Simulation summary

a-SiO2 (4.1 OH/nm²), reaction [C8H17O3P]H* + Hf(NMe2)4 → [C8H17O3P]Hf(NMe2)3* + HNMe2 (Hf(NMe2)4 = tetrakis(dimethylamido)hafnium) at a full inhibitor layer of octylphosphonic acid (bound by OctPO3H2 + OH* → PC8H18O3* + H2O; 4.1 per nm²), 1.45 nm² cell by ωB97M-V//r2SCAN+rVV10 (remark: not checked against measurements; a product has no bond to the surface, and might desorb; one patch of a glass that a learned potential made; other bonds change too; the slab has a lower form) -> reaction energy to the fully separated products, referenced to the separated reactants -0.74 eV